r2SCAN molecular dynamics predicts that a primary knock-on oxygen atom in HfO2 (monoclinic baddeleyite, a < b < c, β = 99°, bonded to 3 Hf, 192-atom supercell at 0 K, recoil along [-0.48 0.21 1], 46° from pointing at a bonded neighbour, impact parameter 1.1 Å to the O atom 2.5 Å ahead) has a maximum excursion d_max of the primary knock-on atom (PKA) following a recoil of 11.9 eV of 2.02 Å, a maximum excursion d_max of the primary knock-on atom (PKA) following a recoil of 14.3 eV of 2.16 Å, a maximum excursion d_max of the primary knock-on atom (PKA) following a recoil of 17.2 eV of 2.24 Å, a maximum excursion d_max of the primary knock-on atom (PKA) following a recoil of 20.6 eV of 2.29 Å, a maximum excursion d_max of the primary knock-on atom (PKA) following a recoil of 24.8 eV of 2.34 Å and a maximum excursion d_max of the primary knock-on atom (PKA) following a recoil of 29.7 eV of 2.40 Å. RPBE ΔSCF on r2SCAN+rVV10 geometries predicts that a C atom (in C10H10Co2O4; bonded to O and Co, and to Ir of the surface) of reacted dicobalt hexacarbonyl tert-butylacetylene (split into C10H10Co2O4 (on Ir), CO (on Ir and O) and CO2 (with O from the slab, with no bond to the surface)) on Ir(111), with a quarter layer of O in fcc hollows (2×2) (coverage 0.98 per nm²) (remark: not checked against measurements; other products may be lower) has a core-level C 1s binding-energy shift (relative to C bonded to O and Co in gaseous CCTBA, a mean over 6 such atoms, after adding the adsorbate-free surface's work function) of -1.89 eV. r2SCAN+rVV10 predicts that the band of the O-H stretch of OH bonded to Si (2 modes per cell) at the reacting site after the step O-Hf(C5H5)2Cl* + H2O → O-Hf(C5H5)2(OH)* + HCl (earlier: HfCp2Cl2 binds at O-H and loses Cl as HCl) on Q³ α-cristobalite SiO2(101) surface (4.9 SiOH nm⁻²) (cell area 1.6 nm²) (remark: such values missed their lab check in r2SCAN+rVV10; the product may have lower forms) has a mean harmonic wavenumber weighted by IR intensity of 3814 cm⁻¹, an anharmonic wavenumber ν̃_anh (Morse approximation) of 3628 cm⁻¹ and a harmonic wavenumber ν̃ of the deuterated analogue (D instead of H) of 2777 cm⁻¹. r2SCAN+rVV10 predicts that the band of the O-H stretch of hydrogen-bonded OH bonded to two Al (one mode per cell) at the reacting site after the step O-H* + RuCp2 → O-Ru(C5H5)* + CpH on hydroxyl-covered (0001) face of alpha-Al2O3 with 15.3 bridged OH groups/nm² (cell area 1.4 nm²) (remark: the product may have lower forms) has an average length of the bonds undergoing the stretching vibration of 0.962 Å, a longitudinal interatomic force constant (Cartesian IFC) of the bond of 47.5 eV/Å² and a hydrogen-bonding distance r(H···O) of 1.95 Å.